Simulation summary

Calculations on RbGeP in R3m with DFT-HSE06 yield a theoretical lowest direct bandgap of 1.370 eV.
With GW (G0W0@r2SCAN), we obtain for InVO4 in P2/c (on the lattice of InTaO4) a theoretical lowest direct bandgap of 2.760 eV.
Calculations on Ca2MgSe3 in Immm with DFT-HSE06 yield a theoretical lowest direct bandgap of 3.380 eV and a median ħω of optical transitions of 6.853 eV.
With GW (G0W0@HSE06), we obtain for cubic NaAg3SiSe4 in P-43m, #215 a theoretical lowest direct bandgap of 2.150 eV.